We ran transition-state theory on HSE06-D3(BJ)//r2SCAN+rVV10 on the reaction C2H2(g) → C2H2* (addition to dangling bonds; one C atom bonds to each site) at two neighbouring top atoms (bare C and bare C) on otherwise H-covered diamond(111) (0.88 nm² cell) (remark: r2SCAN+rVV10 missed its lab check on barriers; a spin crossing wasn't calculated; a structure isn't fully relaxed; its electronic state is in doubt) and found that its log10 of the number of barrier crossings per second per free site from the gas at 1 Torr, 700 °C is 3.8, its log10 of the number of barrier crossings per second per free site from the gas at 1 Torr, 900 °C is 3.8 and its log10 of the number of barrier crossings per second per free site from the gas at 1 Torr, 1100 °C is 3.8.
When the etch step (*N)2SiF2 + H(g) → (*N)SiHF2 + *N• (H• breaking the Si-N back bond, from the Si side; once the site has reacted with 1 HF; the site also has a dative bond to *NH2) on β-Si3N4(0001) terminated with 6.0 NH2/nm² and 6.0 NH/nm² (1.50 nm² surface cell) is calculated with transition-state theory on rev-vdW-DF2//r2SCAN+rVV10 (remark: r2SCAN+rVV10 missed its lab check on barriers; a lower path may exist; semilocal DFT tends to lower or remove radicals' barriers), the common logarithm of the reaction frequency per free site in s⁻¹ at 25 °C, gas supplied at 1 Torr is 1.8, the common logarithm of the reaction frequency per free site in s⁻¹ at 250 °C, gas supplied at 1 Torr is 3.0, the common logarithm of the reaction frequency per free site in s⁻¹ at 600 °C, gas supplied at 1 Torr is 3.6 and the log10(k/s⁻¹) from the adsorbed state at 25 °C is 7.5.
We ran transition-state theory on ωB97M-V//r2SCAN+rVV10 on the reaction O-H* + SiHCl3 → O-SiHCl2* + HCl (first ligand exchange) on OH-terminated α-Al2O3(0001) with a bridging-OH coverage of 15.3 per nm² (1.37 nm² surface cell) (remark: r2SCAN+rVV10 missed its lab check on barriers) and found that its log10 of the number of barrier crossings per second per free site from the gas at 1 Torr, 100 °C is -0.7, its log10 of the number of barrier crossings per second per free site from the gas at 1 Torr, 200 °C is -0.4, its log10 of the number of barrier crossings per second per free site from the gas at 1 Torr, 300 °C is -0.2, its log10 of the number of barrier crossings per second per free site from the gas at 1 Torr, 400 °C is 0.0, its log10(k/s⁻¹) from the adsorbed state at 100 °C is 4.6 and its log10(k/s⁻¹) from the adsorbed state at 200 °C is 6.1.
We ran transition-state theory on rev-vdW-DF2//r2SCAN+rVV10 on the reaction NH3(g) → NH2* + H* (dissociative adsorption) at neighbouring atoms of two dimers in one row (bare Ge and bare Ge) on clean Ge(001)-(2×1) surface (2.56 nm² surface cell) (remark: r2SCAN+rVV10 missed its lab check on barriers) and found that its log10 of the number of barrier crossings per second per free site from the gas at 1 Torr, 300 °C is 0.1, its log10 of the number of barrier crossings per second per free site from the gas at 1 Torr, 400 °C is 0.4, its log10 of the number of barrier crossings per second per free site from the gas at 1 Torr, 500 °C is 0.6, its log10(k/s⁻¹) from the adsorbed state at 300 °C is 2.6, its log10(k/s⁻¹) from the adsorbed state at 400 °C is 4.0 and its log10(k/s⁻¹) from the adsorbed state at 500 °C is 5.0.
We ran transition-state theory on rev-vdW-DF2//r2SCAN+rVV10 on the reaction Hf-O-H* + SiCl4 → Hf-O-SiCl3* + HCl (next cycle's ligand exchange; following O-H* + HfCl4 → O-HfCl3* + HCl and then O-HfCl3* + H2O → O-HfCl2(OH)* + HCl and then O-HfCl2(OH)* + H2O → O-HfCl(OH)2* + HCl and then O-HfCl(OH)2* + H2O → O-Hf(OH)3* + HCl; the grafted Hf is bonded to one O and one OH of the surface) on hydroxylated α-cristobalite SiO2(101) with 4.9 single silanols per nm² (1.63 nm² surface cell) (remark: r2SCAN+rVV10 missed its lab check on barriers) and found that its log10 of the number of barrier crossings per second per free site from the gas at 1 Torr, 100 °C is 1.2, its log10 of the number of barrier crossings per second per free site from the gas at 1 Torr, 200 °C is 1.1, its log10 of the number of barrier crossings per second per free site from the gas at 1 Torr, 300 °C is 1.1, its log10 of the number of barrier crossings per second per free site from the gas at 1 Torr, 400 °C is 1.1, its log₁₀ of the first-order rate constant for crossing the barrier from an intermediate, in s⁻¹, at 100 °C is 1.4 and its log₁₀ of the first-order rate constant for crossing the barrier from an intermediate, in s⁻¹, at 200 °C is 3.7.
We ran transition-state theory on rev-vdW-DF2//r2SCAN+rVV10 on the etch step H2O2(g) → H2O (near the surface, with no covalent bond to it) + O (on the site's own Si and its neighbour Si), with the surface's Si-Si (the named bond) parted (the first reaction of H2O2 near the Si-Si dimer bond of (*Si)2(*SiH)Si(OH)) on Si(100)-(2×1), with one H on each dimer atom (1.18 nm² cell) (remark: r2SCAN+rVV10 missed its lab check on barriers; another bond may react more easily) and found that its common logarithm of the reaction frequency per free site in s⁻¹ at 25 °C, gas supplied at 1 Torr is -1.1, its common logarithm of the reaction frequency per free site in s⁻¹ at 250 °C, gas supplied at 1 Torr is 0.0, its common logarithm of the reaction frequency per free site in s⁻¹ at 600 °C, gas supplied at 1 Torr is 0.8, its log10(k/s⁻¹) from the adsorbed state at 25 °C is 3.9, its log10(k/s⁻¹) from the adsorbed state at 250 °C is 7.3 and its log10(k/s⁻¹) from the adsorbed state at 600 °C is 9.1.
When the reaction PH3(g) → PH2* + H* (dissociative adsorption) at the two atoms of one dimer (bare Si and bare Si) on clean Si0.5Ge0.5(001)-2×1, strained to the lattice of Si (−2.0%) (2.36 nm² cell) is calculated with transition-state theory on HSE06-D3(BJ)//r2SCAN+rVV10 (remark: r2SCAN+rVV10 missed its lab check on barriers; one random arrangement of the alloy), the log10 of the number of barrier crossings per second per free site from the gas at 1 Torr, 800 °C is 4.6, the log10 of the number of barrier crossings per second per free site from the gas at 1 Torr, 1000 °C is 4.3, the log10(k/s⁻¹) from the adsorbed state at 400 °C is 5.8, the log10(k/s⁻¹) from the adsorbed state at 600 °C is 7.3, the log10(k/s⁻¹) from the adsorbed state at 800 °C is 8.3 and the log10(k/s⁻¹) from the adsorbed state at 1000 °C is 9.0.
We ran transition-state theory on HSE06-D3(BJ)//r2SCAN+rVV10 on the reaction SiH3(g) + H* → SiH4(g) (abstraction by a radical) at a surface C atom on H-covered 4H-SiC(000-1) (0.98 nm² cell) (remark: r2SCAN+rVV10 missed its lab check on barriers) and found that its log10 of the number of barrier crossings per second per free site from the gas at 1 Torr and 1100 °C is 3.6, its log10 of the number of barrier crossings per second per free site from the gas at 1 Torr and 1350 °C is 3.9 and its log10 of the number of barrier crossings per second per free site from the gas at 1 Torr and 1600 °C is 4.1.
When the reaction GeH4(g) → GeH3* + H* (dissociative adsorption) at the two atoms of one dimer (bare Si and bare Si) on clean Si(001)-2×1, with one P atom just under the site (2.36 nm² cell) is calculated with transition-state theory on HSE06-D3(BJ)//r2SCAN+rVV10 (remark: r2SCAN+rVV10 missed its lab check on barriers; its electronic state is in doubt), the log10 of the number of barrier crossings per second per free site from the gas at 1 Torr, 400 °C is 4.1, the log10 of the number of barrier crossings per second per free site from the gas at 1 Torr, 600 °C is 3.9, the log10 of the number of barrier crossings per second per free site from the gas at 1 Torr, 800 °C is 3.7, the log10 of the number of barrier crossings per second per free site from the gas at 1 Torr, 1000 °C is 3.7, the log10(k/s⁻¹) from the adsorbed state at 400 °C is 10.1 and the log10(k/s⁻¹) from the adsorbed state at 600 °C is 10.6.
When the reaction NH3(g) + C2H5* → NH2* + C2H6(g) (exchange with a surface group; the molecule's H atom bonds to the surface group's C atom, and the rest of the molecule stays on the surface) at a surface Ga atom on otherwise unpassivated GaN(11-20) surface (neighbouring N capped by H, 1.14 nm² simulation cell) is calculated with transition-state theory on r2SCAN+rVV10 (remark: not checked against measurements), the log10 of the number of barrier crossings per second per free site from the gas at 1 Torr, 700 °C is 0.4, the log10 of the number of barrier crossings per second per free site from the gas at 1 Torr, 900 °C is 0.8, the log10 of the number of barrier crossings per second per free site from the gas at 1 Torr, 1100 °C is 1.1, the log10(k/s⁻¹) from the adsorbed state at 700 °C is 4.0, the log10(k/s⁻¹) from the adsorbed state at 900 °C is 5.5 and the log10(k/s⁻¹) from the adsorbed state at 1100 °C is 6.6.
When the reaction Ge2H6(g) → GeH3* + GeH3* (dissociative adsorption) at the two atoms of one dimer (bare Ge and bare Ge) on H-terminated Si0.75Ge0.25(001)-(2×1) apart from the reaction site, pseudomorphically strained to Si (−1.0%) (2.36 nm² surface cell) is calculated with transition-state theory on RPBE//r2SCAN+rVV10 (remark: r2SCAN+rVV10 missed its lab check on barriers; one random arrangement of the alloy), the log10 of the number of barrier crossings per second per free site from the gas at 1 Torr, 400 °C is -5.9, the log10 of the number of barrier crossings per second per free site from the gas at 1 Torr, 600 °C is -4.1, the log10 of the number of barrier crossings per second per free site from the gas at 1 Torr, 800 °C is -2.9 and the log10 of the number of barrier crossings per second per free site from the gas at 1 Torr, 1000 °C is -2.1.
We ran transition-state theory on HSE06-D3(BJ)//r2SCAN+rVV10 on the etch step *TiF2 + HF(g) → *TiF2-F + H (on 1 O) (HF splitting its H-F bond; once the site has reacted with 2 HF) on clean anatase TiO2(101) (1.16 nm² surface cell) (remark: not checked against measurements; a lower path may exist) and found that its common logarithm of the reaction frequency per free site in s⁻¹ at 25 °C, gas supplied at 1 Torr is 3.6, its common logarithm of the reaction frequency per free site in s⁻¹ at 250 °C, gas supplied at 1 Torr is 3.0, its common logarithm of the reaction frequency per free site in s⁻¹ at 600 °C, gas supplied at 1 Torr is 2.8, its log10(k/s⁻¹) from the adsorbed state at 25 °C is 4.2, its log10(k/s⁻¹) from the adsorbed state at 250 °C is 7.7 and its log10(k/s⁻¹) from the adsorbed state at 600 °C is 9.6.
We ran transition-state theory on rev-vdW-DF2//r2SCAN+rVV10 on the ligand transfer F* + TiCl4 → Cl* + TiFCl3, which hands Cl to the added Al atom (originally bonded to 5 F) on α-AlF3(01-12) with an added AlF3 monomer (1.92 nm² surface cell) (remark: r2SCAN+rVV10 missed its lab check on barriers; a higher saddle may lie on the way; a lower path may exist; the barrier may be largely the molecule's release from another site) and found that its common logarithm of the reaction frequency per free site in s⁻¹ at 250 °C, gas supplied at 1 Torr is -2.2, its common logarithm of the reaction frequency per free site in s⁻¹ at 350 °C, gas supplied at 1 Torr is -1.7, its log10(k/s⁻¹) from the adsorbed state at 150 °C is -4.4, its log10(k/s⁻¹) from the adsorbed state at 250 °C is -1.0 and its log10(k/s⁻¹) from the adsorbed state at 350 °C is 1.4.